First-principles data

(101) surface of α-cristobalite SiO2 with 4.9 Q³ silanols/nm², gain peak (mostly the O-H stretch of hydrogen-bonded OH bonded to Si; the lower in wavenumber of 2 such) in the infrared difference spectrum (after less before, reacting groups only, field normal to the surface, 20 cm-1 line width) of the step Al-O-H* + Hf(NMe2)4 → Al-O-Hf(NMe2)3* + HNMe2 (earlier: AlMe3 monomer binds at O-H and loses Me as CH4, then H2O replaces the grafted group's Me with OH, releasing CH4 (twice)), 1.6 nm² cell by r²SCAN+rVV10 (remark: such values missed their lab check in r2SCAN+rVV10; the product may have lower forms) -> band position (harmonic approximation) 2020 cm⁻¹